| formula | case | method | remark | result |
|---|---|---|---|---|
| amorphous HfO2 with 6.7×10¹⁴ OH/cm² | HfCl4 adsorbed on a full inhibitor layer of FC6H4NH2 (bound by FC6H4NH2 + OH* → C6H5NF* + H2O; 3.3 per nm²), less one molecule per cell,, 1.19 nm² supercell, gas pressure 10 Pa | transition-state theory on HSE06-D3(BJ)//r2SCAN+rVV10 | not checked against measurements; one patch of a glass that a learned potential made; with estimated vibrations | log10 θ_mol,eq (fractional, non-reactive) at 250 °C 0.0 |
| bare TiN(100) | Mo(CO)6 adsorbed on a full inhibitor layer of methanesulfonic acid (bound by MeSO3H → CH3SO3* + ½ H2; 5.6 per nm²), less one molecule per cell,, 1.78 nm² cell | transition-state theory on optB88-vdW//r2SCAN+rVV10 | not checked against measurements; with estimated vibrations | activation energy of non-dissociative desorption at 250 °C (Arrhenius) 0.88 eV; log10(k_des/s⁻¹) for molecular desorption at 150 °C 6.0; log10(k_des/s⁻¹) for molecular desorption at 250 °C 8.0; log10(k_des/s⁻¹) for molecular desorption at 350 °C 9.3 |
| W(110) surface covered by half a monolayer of oxygen on triply coordinated sites in a (2×1) pattern | bis(ethylcyclopentadienyl)ruthenium adsorbed on a full inhibitor layer of butanethiol (bound by BuSH → C4H9S* + ½ H2; 5.3 per nm²), less one molecule per cell,, 1.70 nm² supercell | r2SCAN+rVV10 | the reference layer relaxed to a lower form | shortest Ru–H distance between the molecule and an inhibitor (Ru in the molecule, H in the inhibitor) 3.05 Å; precursor Ru height relative to the top of the undisturbed layer (highest heavy atom) 1.4 Å; total Bader charge of the adsorbed molecule 0.02 e |
| methylated a-SiO2 (SiOCH model) with 2.8 Si-CH3 and 1.4 OH per nm² | reaction CCTBA → Co2(CO)5(C6H10)* + CO (CCTBA = dicobalt hexacarbonyl tert-butylacetylene), 1.45 nm² supercell | r2SCAN+rVV10 | this method missed its lab check on barriers; from a constrained structure, not a true saddle; one patch of a glass that a learned potential made; the slab may have a lower form | barrier height measured from the adsorbed state 1.60 eV; apparent barrier (transition state vs. separated reactants) 0.84 eV |
| clean (0001) surface of ruthenium | tricarbonyl(trimethylenemethane)ruthenium adsorbed on a full inhibitor layer of (tert-butyl)(dimethylamino)dimethylsilane (bound by SiMe2(tBu)(NMe2) → SiC8H20N* + ½ H2; 1.9 per nm²), 1.57 nm² supercell | r2SCAN+rVV10 | it binds more strongly between the inhibitors | shortest O–H distance between the molecule and an inhibitor (O in the molecule, H in the inhibitor) 2.59 Å; precursor Ru height relative to the top of the undisturbed layer (highest heavy atom) 1.4 Å; total Bader charge of the adsorbed molecule -0.01 e |